Computed values

| crystal | symmetry | system | method | lowest optical phonon frequency at Γ (imaginary shown as negative) [cm-1] |
|---|---|---|---|---|
| niobium(IV) sulfide | - | free-standing 2D crystal, on the lattice of NbSe2 | r2SCAN meta-GGA | 186.9 |
| NbRe | Cmmm | - | r2SCAN meta-GGA | 152.6 |